crystal & symmetry & functional & formation energy [eV per atom] \\
\hline
Y2O4 & C2/m, No. 12 & r²SCAN+rVV10 & -3.26 \\
MgCd2ZnO4 (magnesium cadmium zinc oxide) & Imma, No. 74 & r²SCANh & -1.71 \\
RbSc2Ti3N6 (rubidium scandium titanium nitride) & P2_1/m, No. 11 & r²SCAN & -1.71 \\
Hg2SeS & P-4m2, No. 115 & r²SCAN+rVV10 & -0.21 \\
Na3Fe5O9 (sodium iron oxide) & C2/c, No. 15 & r²SCAN+U & -1.76 \\
Cs2Ta3ReO12 (cesium tantalum rhenium oxide) & P4_332, No. 212 & r²SCAN & -2.71 \\
Ba2ZrTiO6 (barium zirconium titanium oxide) & Fm-3m, No. 225 & HSE & -3.32 \\
BaVReO7 (barium vanadium rhenium oxide) & P2_1, No. 4 & r²SCAN & -2.47 \\